- Bi2InS4Cl (C2/m), pair: Cl S: a learned potential lowest two-atom swap energy from a machine-learned potential 0.83 eV, MLIP energy difference (most favourable other ordered configuration in a small cell minus this one) 81 meV per atom
- Zr5FeSn2 (I4/mcm), pair: Fe Sn: a learned potential lowest two-atom swap energy from a machine-learned potential 0.57 eV, MLIP energy difference (most favourable other ordered configuration in a small cell minus this one) 47 meV per atom
- Hg6In5 (P4/mmm), pair: Hg In: a learned potential lowest two-atom swap energy from a machine-learned potential 0.10 eV, MLIP energy difference (most favourable other ordered configuration in a small cell minus this one) 3 meV per atom
- Li2CuSi2 (I41/amd), pair: Cu Li: a learned potential lowest two-atom swap energy from a machine-learned potential 1.07 eV, MLIP energy difference (most favourable other ordered configuration in a small cell minus this one) 90 meV per atom
- Y2SiI (P63/mmc), pair: I Si: a learned potential lowest two-atom swap energy from a machine-learned potential 1.88 eV, MLIP energy difference (most favourable other ordered configuration in a small cell minus this one) 239 meV per atom
- BaCdIn2Pb (I4mm), pair: Cd In: a learned potential lowest two-atom swap energy from a machine-learned potential 0.08 eV, MLIP energy difference (most favourable other ordered configuration in a small cell minus this one) 4 meV per atom
- NiCu2Zn (P4/mmm), pair: Cu Ni: a learned potential lowest two-atom swap energy from a machine-learned potential 0.17 eV, MLIP energy difference (most favourable other ordered configuration in a small cell minus this one) 10 meV per atom